Calculations on Ti(cyclo[CCHCHCHCH])(N(CH3)2)3 adsorbed on Al-terminated Al3Ti(110) with rev-vdW-DF2 yield a shortest interfacial Ti–Al bond, adsorbate Ti to surface Al of 2.90 Å, a shortest interfacial N–Al bond, adsorbate N to surface Al of 2.01 Å, a shortest interfacial C–Al bond, adsorbate C to surface Al of 2.12 Å, a r_max(Ti–N), adsorbate-internal bonds of 2.21 Å, a r_max(C–N), adsorbate-internal bonds of 1.48 Å and an internal Ti-C bond length of the adsorbate of 2.10 Å.